TaZrHf2Se8 in Pm, #6 | HSE06+D3(BJ) | computed band gap: 0.00 eV
BaY4In5 in P4/mmm, (110) surface, 8.0 Å film | HSE06 | computed band gap: 0.00 eV
AgRh3Pt5 in Fmm2 | HSE06 | computed band gap: 0.00 eV
IrRu2 in P-3m1, #164, (10-10) slab, 9.4 Å thin film | LDA | computed band gap: 0.00 eV